DFT results

## WSSe, sheet, two layers, parallel, S over a hollow
PBE+D3(BJ) results
calculated min. direct gap: 1.099 eV